DFT results

Crystal & Symmetry & Theory & Result \\
\hline
C7H13N13O5 & P-1 & r2SCAN+rVV10 & Bader partial charge averaged over C sites 1.16 e; Bader partial charge averaged over H sites 0.54 e; Bader partial charge averaged over O sites -1.08 e; Bader partial charge averaged over N sites -0.75 e \\
Mo3WVNb & P21/m & DFT (r2SCAN) & Bader partial charge averaged over Nb sites 0.34 e; Bader partial charge averaged over V sites 0.61 e; Bader partial charge averaged over W sites -0.29 e; Bader partial charge averaged over Mo sites -0.22 e \\
Np3(SH)S5 & Cmc21 & DFT (r2SCAN) & Bader partial charge averaged over Np sites 2.01 e; Bader partial charge averaged over H sites 0.08 e; Bader partial charge averaged over S sites -1.02 e \\
GaScY & Pnma & DFT (r2SCAN) & Bader partial charge averaged over Y sites 1.43 e; Bader partial charge averaged over Sc sites 1.20 e; Bader partial charge averaged over Ga sites -2.63 e \\